Simulation summary

compound, symmetry, case, theory, remark, isotropic ¹⁷⁷Hf hyperfine coupling a [MHz], axial ¹⁷⁷Hf hyperfine coupling b (A∥ = a + 2b) [MHz]
monoclinic HfO2, "P21/c, monoclinic", "Ru(Hf), charge -1, spin 1/2, about C1 symmetry, nucleus: Hf with 7 O at 2.04 to 2.25 Å, 3.32 Å from the atom with the most spin", r2SCAN on HSE06 geometries, hardly checked against measurements for such a metal; the isotropic part lacks core polarization, 11.3, 0.59